Calculated properties

- dissociative electron attachment to gas-phase HfF3Cl yielding HfF2Cl⁻ + F: CCSD(T)//ωB97X-D3(BJ) (remark: not checked against measurements) thermochemical onset at 0 K 5.54 eV
- (010) YF3 surface, reaction Y(CH3)2* + F* + Al(CH3)3(g) → Y(CH3)3* + AlF(CH3)2(g) at a top Y atom (originally bonded to 8 F), 1.66 nm² cell: RPBE//r2SCAN+rVV10 (remark: not checked against measurements) reaction energy ΔE for taking up the ligand 2.14 eV
- surface decomposition of CH3NH* to CH3N* + H* on the Si termination of TiSi2(111) in the C54 phase: harmonic transition-state theory on optB88-vdW//rev-vdW-DF2 (remark: the same calculation in rev-vdW-DF2 missed its lab check on barriers) log10(k1/s⁻¹), forward step, T = 200 °C 4.0, log10(k1/s⁻¹), forward step, T = 300 °C 5.7, log10(k1/s⁻¹), forward step, T = 400 °C 6.8, log10 of the reverse rate constant in s⁻¹ at 300 °C, per site at unit coverages 4.0
- In-Ga-Zn-O in the amorphous phase, cation composition In:Ga:Zn = 2:1:1: DD-RSH-CAM (Thomas-Fermi range) (remark: a learned potential made the glass; this method's gaps are too wide, to judge by measurements; larger cells give narrower gaps) theoretical bandgap with tail states included 3.97 eV
- zinc-blende SiGe (space group F-43m), B on Si's site next to a vacancy of Si, an ordered alloy, charge -1, Cs symmetry, local vibrational mode: the highest of 3, mainly a stretch of Ge-B: PBEsol at r2SCAN's lattice (remark: another spin is lower in r2SCAN) harmonic frequency calculated in the 64-atom host supercell with one k-point 558 1/cm
- wurtzite GaN (space group P63mc), vacancy of Ga next to a vacancy of N, in its lowest form at each charge: HSE06 hybrid DFT (remark: not checked against measurements) Fermi level above EV at which the stable charge state changes between 0 and -1, for a hydrostatic volume change of -1.5% 1.225 eV, Fermi level above EV at which the stable charge state changes between 0 and -1, for a hydrostatic volume change of +1.5% 1.590 eV, ε(0/-1) − E_VBM at -2% biaxial (001) strain 0.983 eV, ε(0/-1) − E_VBM at +2% biaxial (001) strain 1.684 eV, defect level E(0/-1) − Ev in the most stable orientation, uniaxially stressed along [100] to -1% strain 1.266 eV, defect level E(0/-1) − Ev in the most stable orientation, uniaxially stressed along [100] to +1% strain 1.448 eV
- vacancy-compensated Gd-doped Pca2₁ Hf0.5Zr0.5O2, Gd on 6.25% of cation sites and vacancies on 1.56% of O sites, (001) film at +1% biaxial strain, one quasi-random Hf15Zr15Gd2O63 cell, single domain, axis 1 the long one and 3 along the polarization as counted from fluorite: DFT-LDA (remark: not checked against measurements) elastic modulus C44 84 GPa, elastic modulus C55 79 GPa, elastic modulus C66 112 GPa
- BN(C(CH3)(NCH3))(CH3)* + H* formation from BHN(C(CH3)(NCH3))(CH3)* on a (111)-oriented Cu surface: rev-vdW-DF2 (remark: this method missed its lab check) forward activation barrier from the adsorbed reactant 0.34 eV
- low-density a-InGaZnO4 (ρ = 4.75 g/cm³), O atom (bonded to 2 Ga and 1 Zn; 3.54 Å from the defect) at interstitial H (charge -1; as a hydroxyl; nearest metals Zn at 2.5 Å, In at 2.8 Å, Ga at 2.9 Å, In at 2.9 Å and Ga at 3.5 Å): HSE06 on r2SCAN geometries (remark: such values missed their lab check; a learned potential made the glass; it may ionize in a larger cell; metals trap two of the electrons, and in HSE06 such forms are almost never as stable as charge +1; includes a lasting rearrangement of the glass) ¹⁷O QCC (C_Q) 6.12 MHz
- HfO2, orthorhombic, space group Pbcn (No. 60), clamped to the polar phase's (001) plane at 0% biaxial strain, in its own lowest orientation: HSE06 on r2SCAN+rVV10 geometries (remark: not checked against measurements) theoretical bandgap 6.45 eV
- HCl adsorbed on AlN(10-10), with one NH2 on each top Al and one H on each top N, coverage 1.08 per nm², intact: RPBE-D3//r2SCAN+rVV10 (remark: not checked against measurements; at best metastable, as a reacted form is lower in r2SCAN+rVV10) adsorbate binding energy Eb (more negative = stronger binding) -0.17 eV
- reaction P(NH2)3(g) → P(NH2)2(g) + NH2(g): r2SCAN-D4//ωB97X-D3(BJ) (remark: not checked against measurements) bond dissociation energy D_0 3.25 eV